Calculated properties

Crystal & Space group & Case & Functional & Average DOS within approximately ±0.2 eV of the Fermi level [states/eV per atom] \\
\hline
Zr₄C₃P & #166 & (11-20) slab, 8.4-Å-thick slab & vdW-DF-cx & 0.307 \\
GaTi₂ & #63 & (001) slab, 11.3-Å-thick slab & DFT-PBEsol & 1.328 \\